Calculated properties

At the r2SCAN+rVV10 level, polar orthorhombic ZrO₂ (space group Pca2_1) with compensating V_O on 1.56% of O sites and La on 6.25% of cation sites, the dopants filling adjacent cation planes normal to the b axis in turn (σ = 0, Zr₃₀La₂O₆₃ simulation cell, monodomain, direction 1 = longest axis, direction 3 = +P defined from the fluorite structure) (remark: not checked against measurements) shows an elastic constant C11 of 338 GPa, an elastic constant C22 of 361 GPa, an elastic constant C33 of 353 GPa, an elastic constant C23 of 125 GPa, an elastic constant C13 of 101 GPa and an elastic constant C12 of 135 GPa. At the optB88-vdW//PBE0-D3(BJ) level, the gas-phase reaction Ti(N(CH3)2)4 → Ti(CH3NCH2)(N(CH3)2)2 + HN(CH3)2 (remark: not checked against measurements) shows a reaction enthalpy at 298 K of 215.3 kJ/mol.